Simulation summary

BaLiCuO2 (Imma), 1 + 1 superlattice
functional: HSE
average distance from Li to its 2 nearest neighbors: 1.826 Å